DFT results

[RPBE] a single F adatom on Al(110) (remark: the same calculation in r2SCAN+rVV10 missed its lab check on barriers): Ed (hopping, easiest direction) = 0.284 eV, second-lowest directional hopping barrier for surface diffusion = 0.552 eV